DFT results

[r²SCAN] cubic As6Ca4O19 (I23, no. 197): volume = 11.3 Å³/atom
[r2SCAN+rVV10] monoclinic NO5Ta (P2_1/c, no. 14): volume = 11.4 Å³/atom
[SCAN] orthorhombic CuO3Y (Pnma, no. 62): volume = 11.2 Å³/atom
[r2SCAN+rVV10] triclinic Bi2S5Si (P-1, no. 2): volume = 25.9 Å³/atom
[r²SCAN] monoclinic Ga2IrO5 (P2/m, no. 10): volume = 10.8 Å³/atom
[r²SCAN] tetragonal MoN5Ti3 (I-4, no. 82): volume = 10.2 Å³/atom
[r²SCAN] LaAu3Zn5 (Pnma): volume = 18.3 Å³/atom
[r²SCAN] monoclinic Ti3W (P2_1/m, no. 11): volume = 16.8 Å³/atom